First-principles data

When the etch step *RuOCl + *Cl → RuOCl2(g) (the Ru is an adatom, and takes Cl from the terrace) on Ru(10-10) with a terrace Cl density of 6.5 per nm² (0.92 nm² cell) is calculated with r2SCAN+rVV10 (remark: r2SCAN+rVV10's magnetism here may be an artefact; the saddle may be that of another motion), the Bader charge on the reacting Cl atom in the transition state is -0.49 e.